Computed values

Within r²SCAN, K4SiCN4 [C2/m] (remark: doubtful: the cell and its end members may not have kept one structure) is found to have an energy of mixing from K2CN2 and K2SiN2 in the C2/m structure of 26.74 meV/atom.